Simulation summary

Crystal & Symmetry & System & Theory & on-site spring constant k_min of magnesium in the most compliant direction [eV/Å²] & on-site IFC of Mg (intermediate axis) [eV/Å²] & on-site spring constant k_max of magnesium in the direction of greatest stiffness [eV/Å²] \\
\hline
indium gallium zinc oxide (ZnInGaO4) & R3m & gallium-site magnesium, ordered model, charge -1 & r2SCAN meta-GGA & 11.7 & 13.9 & 13.9 \\